DFT results

| crystal | symmetry | system | theory | remark | result |
|---|---|---|---|---|---|
| BaPtIn₂ | Cmcm | (110)-oriented surface, 8.4 Å thin film | DFT (r2SCAN) | - | mean nearest-neighbour distance 2.852 angstrom; slab thickness between the outermost nuclei 6.447 angstrom; minimum nearest-neighbour distance 2.717 angstrom |
| CaIn2Ga2 | I4/mmm | (100) surface, 6.8 Å film | DFT (r2SCAN) | - | mean nearest-neighbour distance 2.803 angstrom; slab thickness between the outermost nuclei 5.078 angstrom; minimum nearest-neighbour distance 2.512 angstrom |
| Fe₃Ni | R3̄m | (0001)-oriented surface, 6.5 Å thin film | DFT (r2SCAN) | - | mean nearest-neighbour distance 2.362 angstrom; slab thickness between the outermost nuclei 5.554 angstrom; minimum nearest-neighbour distance 2.317 angstrom |
| Ti4AuInC2 | P-6m2 | (11-20) surface, 6.1 Å film | DFT (r2SCAN) | - | mean nearest-neighbour distance 2.242 angstrom; slab thickness between the outermost nuclei 4.615 angstrom; minimum nearest-neighbour distance 1.975 angstrom |
| Mn₃Co₂ | - | slab model of the (001) surface, thickness ≈ 9 Å, indexed as {11-21} in the underlying hexagonal cell, Ir substituted for the outermost Co | DFT (PBEsol) | doubtful | mean nearest-neighbour distance 2.321 angstrom; thickness d from the bottommost to the topmost atom 8.054 angstrom; nearest-neighbour distance from a substitution site to the rest of the slab 2.283 angstrom |
| RbSnCl₂I | P1̄ | (110)-oriented surface, 9.2 Å thin film | DFT (r2SCAN) | - | mean nearest-neighbour distance 2.744 angstrom; slab thickness between the outermost nuclei 8.108 angstrom; minimum nearest-neighbour distance 2.472 angstrom |
| ZnBi₂F₈ | C2/m | (010)-oriented surface, 7.3 Å thin film | hybrid DFT (HSE06) | - | mean nearest-neighbour distance 2.094 angstrom; slab thickness between the outermost nuclei 6.110 angstrom; minimum nearest-neighbour distance 1.947 angstrom |
| Sc₂Ni₆Si | - | slab model of the (0001) surface, thickness ≈ 11 Å, indices referred to the ordered cell, Fe substituted for the outermost Ni | DFT (PBEsol) | - | mean nearest-neighbour distance 2.396 angstrom; thickness d from the bottommost to the topmost atom 8.959 angstrom; nearest-neighbour distance from a substitution site to the rest of the slab 2.343 angstrom |
| Mg₃RhCu₂ | P4/mmm | (110)-oriented surface, 6.6 Å thin film | DFT (r2SCAN) | - | mean nearest-neighbour distance 2.633 angstrom; slab thickness between the outermost nuclei 4.580 angstrom; minimum nearest-neighbour distance 2.576 angstrom |
| In5AsSb4 | Cm | (010) surface, 6.8 Å film | DFT (r2SCAN) | - | mean nearest-neighbour distance 2.756 angstrom; slab thickness between the outermost nuclei 5.196 angstrom; minimum nearest-neighbour distance 2.623 angstrom |
| V₅Ge | Cmmm | (100)-oriented surface, 10.3 Å thin film | DFT (r2SCAN) | - | mean nearest-neighbour distance 2.522 angstrom; slab thickness between the outermost nuclei 8.248 angstrom; minimum nearest-neighbour distance 2.487 angstrom |
| Ag₃Cu₂ | R3̄m | (101̄1)-oriented surface, 12.0 Å thin film | DFT (r2SCAN) | - | mean nearest-neighbour distance 2.592 angstrom; slab thickness between the outermost nuclei 11.65 angstrom; minimum nearest-neighbour distance 2.395 angstrom |
| Sc₅S₆ | C2/m | (010)-oriented surface, 10.9 Å thin film | DFT (r2SCAN) | - | mean nearest-neighbour distance 2.530 angstrom; slab thickness between the outermost nuclei 9.445 angstrom; minimum nearest-neighbour distance 2.462 angstrom |
| Ir₃Pt | P4/mmm | (110)-oriented surface, 9.6 Å thin film | DFT (r2SCAN) | - | mean nearest-neighbour distance 2.652 angstrom; slab thickness between the outermost nuclei 7.694 angstrom; minimum nearest-neighbour distance 2.605 angstrom |
| Ta₃Au | P4/mmm | (110)-oriented surface, 4.8 Å thin film | DFT (r2SCAN) | - | mean nearest-neighbour distance 2.685 angstrom; slab thickness between the outermost nuclei 2.445 angstrom; minimum nearest-neighbour distance 2.628 angstrom |
| Hf₃Si₂ | P4/mbm | (100)-oriented surface, 17.4 Å thin film | DFT (r2SCAN) | - | mean nearest-neighbour distance 2.614 angstrom; slab thickness between the outermost nuclei 16.16 angstrom; minimum nearest-neighbour distance 2.412 angstrom |
| HoCo2Si2 | I4/mmm | (100) surface, 3.8 Å film | DFT (PBEsol) | - | mean nearest-neighbour distance 2.348 angstrom; slab thickness between the outermost nuclei 2.424 angstrom; minimum nearest-neighbour distance 2.256 angstrom |
| Na₆AsBi | P6̄m2 | (112̄0)-oriented surface, 7.9 Å thin film | hybrid DFT (HSE06) | - | mean nearest-neighbour distance 2.971 angstrom; slab thickness between the outermost nuclei 5.803 angstrom; minimum nearest-neighbour distance 2.845 angstrom |
| Hf2ZrRhAu2Al3 | Amm2 | (010) surface, 17.4 Å film | DFT (r2SCAN) | - | mean nearest-neighbour distance 2.621 angstrom; slab thickness between the outermost nuclei 15.94 angstrom; minimum nearest-neighbour distance 2.495 angstrom |
| Ti₅Ru | P4/mmm | (110)-oriented surface, 4.3 Å thin film | DFT (r2SCAN) | - | mean nearest-neighbour distance 2.550 angstrom; slab thickness between the outermost nuclei 2.035 angstrom; minimum nearest-neighbour distance 2.484 angstrom |
| AuCu₂Zn | I4/mmm | (100)-oriented surface, 3.8 Å thin film | DFT (r2SCAN) | - | mean nearest-neighbour distance 2.544 angstrom; slab thickness between the outermost nuclei 2.029 angstrom; minimum nearest-neighbour distance 2.498 angstrom |
| ScAuZnIn | F4̄3m | (110)-oriented surface, 9.4 Å thin film | DFT (r2SCAN) | - | mean nearest-neighbour distance 2.816 angstrom; slab thickness between the outermost nuclei 7.886 angstrom; minimum nearest-neighbour distance 2.785 angstrom |
| CdSn₄Se₅ | I4/m | (100)-oriented surface, 4.7 Å thin film | DFT (r2SCAN) | - | mean nearest-neighbour distance 2.696 angstrom; slab thickness between the outermost nuclei 3.723 angstrom; minimum nearest-neighbour distance 2.676 angstrom |
| ordered In₀.₅Ga₀.₅As₀.₅Sb₀.₅ | Cm | (010)-oriented surface, 6.5 Å thin film | DFT (r2SCAN) | - | mean nearest-neighbour distance 2.555 angstrom; slab thickness between the outermost nuclei 5.156 angstrom; minimum nearest-neighbour distance 2.431 angstrom |
| Pb2CdTe3 | Immm | (001) surface, 6.6 Å film | DFT (r2SCAN) | - | mean nearest-neighbour distance 3.060 angstrom; slab thickness between the outermost nuclei 4.304 angstrom; minimum nearest-neighbour distance 3.008 angstrom |
| RbSr₂BiO₅ | Immm | (100)-oriented surface, 8.5 Å thin film | hybrid DFT (HSE06) | - | mean nearest-neighbour distance 2.251 angstrom; slab thickness between the outermost nuclei 6.661 angstrom; minimum nearest-neighbour distance 2.056 angstrom |
| LaIrGe | P6₃/mmc | (112̄0)-oriented surface, 8.5 Å thin film | DFT (r2SCAN) | - | mean nearest-neighbour distance 2.608 angstrom; slab thickness between the outermost nuclei 6.889 angstrom; minimum nearest-neighbour distance 2.395 angstrom |
| Nb₆CN₂ | P3̄1m | (101̄0)-oriented surface, 9.2 Å thin film | DFT (r2SCAN) | - | mean nearest-neighbour distance 2.103 angstrom; slab thickness between the outermost nuclei 7.658 angstrom; minimum nearest-neighbour distance 2.000 angstrom |
| Mg₅Pt₆Al | Immm | (001)-oriented surface, 18.7 Å thin film | DFT (r2SCAN) | - | mean nearest-neighbour distance 2.656 angstrom; slab thickness between the outermost nuclei 17.34 angstrom; minimum nearest-neighbour distance 2.526 angstrom |
| Sr₂PdGe₂ | C2/m | (010)-oriented surface, 8.8 Å thin film | DFT (r2SCAN) | - | mean nearest-neighbour distance 2.709 angstrom; slab thickness between the outermost nuclei 6.947 angstrom; minimum nearest-neighbour distance 2.320 angstrom |
| Ca₂Ag | P6̄2m | (101̄0)-oriented surface, 7.1 Å thin film | DFT (r2SCAN) | - | mean nearest-neighbour distance 3.057 angstrom; slab thickness between the outermost nuclei 5.642 angstrom; minimum nearest-neighbour distance 2.975 angstrom |
| La₂SnO | - | slab model of the (001) surface, thickness ≈ 9 Å, indices referred to the ordered cell, Pr substituted for the outermost La | DFT (PBEsol) | - | mean nearest-neighbour distance 2.558 angstrom; thickness d from the bottommost to the topmost atom 6.025 angstrom; nearest-neighbour distance from a substitution site to the rest of the slab 2.195 angstrom |